## elementary step CH<sub>3</sub>OH* → CH<sub>2</sub>OH* + H* on PF<sub>3</sub>-covered Rh(111) with 3.0 preadsorbed PF<sub>3</sub> per nm², 1.01 nm² of surface per periodic cell
harmonic transition-state theory on rev-vdW-DF2 results
remark: this method missed its lab check on clean surfaces' barriers
log10 of the forward rate constant in s⁻¹ (200 °C): 6.7
log10 of the forward rate constant in s⁻¹ (300 °C): 7.7
log10 of the forward rate constant in s⁻¹ (400 °C): 8.4
log10 of the backward rate constant in s⁻¹ (300 °C, per site at unit coverages): 6.6